Task: estimate the HSE06 on r2SCAN geometries result for an O atom (bonded to 2 In and 1 Ga; 3.57 Å from the defect) at an O vacancy holding one H (charge +1; as H on metal; the missing O was bonded to 3 In; nearest metals In at 2.0 Å, In at 2.5 Å, In at 3.2 Å, In at 3.3 Å and Ga at 3.5 Å) in a-InGaZnO (In:Ga:Zn = 3:2:1) (remark: such values missed their lab check; a learned potential made the glass).
Answer: NQCC C_Q for ¹⁷O 4.03 MHz

Task: estimate the HSE06 on r2SCAN geometries result for an O atom (bonded to 3 Ga; 3.14 Å from the defect) at an O vacancy (charge +2; the missing O was bonded to 2 Ga and 1 Zn; nearest metals Zn at 2.0 Å, Ga at 2.3 Å, Ga at 2.6 Å, In at 3.0 Å and Ga at 3.7 Å) in a-InGaZnO (In:Ga:Zn = 1:4:1) (remark: such values missed their lab check; a learned potential made the glass; includes a lasting rearrangement of the glass).
Answer: NQCC C_Q for ¹⁷O 5.01 MHz

Task: estimate the HSE06 on r2SCAN geometries result for an O atom (bonded to 1 In and 3 Ga; to 1 In and 2 Ga without the defect; 3.21 Å from the defect) at an O vacancy (charge +2; the missing O was bonded to 3 Ga; nearest metals Ga at 1.6 Å, Ga at 2.4 Å, Ga at 3.1 Å, In at 3.3 Å and Ga at 3.6 Å) in amorphous In-Ga oxide (In:Ga = 1:5) (remark: such values missed their lab check; a learned potential made the glass; includes a lasting rearrangement of the glass).
Answer: NQCC C_Q for ¹⁷O 2.72 MHz

Task: estimate the HSE06 on r2SCAN geometries result for an O atom (bonded to 3 In and 1 Ga at 2.09 to 2.29 Å) in amorphous In-Ga oxide (In:Ga = 2:1) (defect-free, quenched sample 4) (remark: such values missed their lab check; a learned potential made the glass).
Answer: NQCC C_Q for ¹⁷O 2.89 MHz

Task: estimate the r2SCAN result for an O atom (bonded to 2 Ga and 1 Zn; 3.61 Å from the defect) at interstitial H (charge -1; as a hydroxyl; nearest metals Zn at 2.5 Å, Ga at 2.5 Å, Ga at 2.6 Å, Ga at 2.6 Å and Ga at 2.8 Å) in amorphous Ga-Zn oxide (Ga:Zn = 5:1) (remark: such values missed their lab check; a learned potential made the glass; metals trap two of the electrons).
Answer: NQCC C_Q for ¹⁷O 5.65 MHz and EFG asymmetry parameter η 0.38

Q: What does HSE06 on r2SCAN geometries give for an O atom (bonded to 3 In and 1 Zn; 3.01 Å from the defect) at interstitial H (charge -1; as a hydroxyl; nearest metals Zn at 2.4 Å, In at 2.5 Å, In at 2.5 Å, Ga at 2.7 Å and Ga at 2.7 Å) in amorphous In-Ga-Zn oxide (In:Ga:Zn = 2:3:1) (remark: such values missed their lab check; a learned potential made the glass; metals trap two of the electrons, and in HSE06 such forms are almost never as stable as charge +1)?
A: The NQCC C_Q for ¹⁷O is -3.62 MHz.

Task: estimate the r2SCAN result for an O atom (bonded to 1 Ga and 2 Zn; 3.36 Å from the defect) at an O vacancy holding one H (charge +1; as H on metal; the missing O was bonded to 2 Ga and 1 Zn; nearest metals Ga at 1.8 Å, Zn at 2.1 Å, Ga at 2.8 Å, Zn at 2.9 Å and Ga at 3.2 Å) in amorphous Ga-Zn oxide (Ga:Zn = 1:1) (remark: such values missed their lab check; a learned potential made the glass).
Answer: NQCC C_Q for ¹⁷O 5.39 MHz and EFG asymmetry parameter η 0.68

Task: estimate the LAK on r2SCAN geometries result for an O atom (bonded to 4 In; 3.63 Å from the defect) at interstitial H (charge +1; as a hydroxyl; nearest metals In at 2.7 Å, Zn at 2.7 Å, Zn at 2.8 Å, In at 2.8 Å and In at 2.9 Å) in amorphous In-Ga-Zn oxide (In:Ga:Zn = 4:1:1) (remark: such values missed their lab check; a learned potential made the glass).
Answer: NQCC C_Q for ¹⁷O 1.46 MHz

Q: What does HSE06 on r2SCAN geometries give for an O atom (bonded to 2 Ga and 1 Zn at 1.87 to 1.99 Å) in amorphous Ga-Zn oxide (Ga:Zn = 2:1) (defect-free, quenched sample 8) (remark: such values missed their lab check; a learned potential made the glass)?
A: The NQCC C_Q for ¹⁷O is 4.66 MHz.

Q: What does HSE06 on r2SCAN geometries give for an O atom (bonded to 2 Ga; 2.62 Å from the defect) at an O vacancy holding two H (charge 0; as two H on metals; the missing O was bonded to 3 Ga; nearest metals Ga at 1.9 Å, Ga at 2.3 Å, Ga at 2.4 Å, Ga at 2.9 Å and Ga at 3.0 Å) in amorphous In-Ga-O with In:Ga = 1:2 (remark: such values missed their lab check; a learned potential made the glass)?
A: The NQCC C_Q for ¹⁷O is -7.70 MHz.

Q: What does HSE06 on r2SCAN geometries give for an O atom (bonded to 3 In at 2.03 to 2.20 Å) in amorphous In-Zn-O with In:Zn = 2:1 (defect-free, melt-quenched sample 5) (remark: such values missed their lab check; a learned potential made the glass)?
A: The NQCC C_Q for ¹⁷O is 3.89 MHz.

Q: What does r2SCAN give for an O atom (bonded to 3 In and 1 Ga; 2.72 Å from the defect) at an O vacancy (charge +2; the missing O was bonded to 3 In; nearest metals In at 2.2 Å, In at 2.5 Å, In at 3.1 Å, Ga at 3.5 Å and In at 3.5 Å) in a-InGaZnO (In:Ga:Zn = 3:1:1) (remark: such values missed their lab check; a learned potential made the glass)?
A: The NQCC C_Q for ¹⁷O is 3.46 MHz and the EFG asymmetry parameter η is 0.35.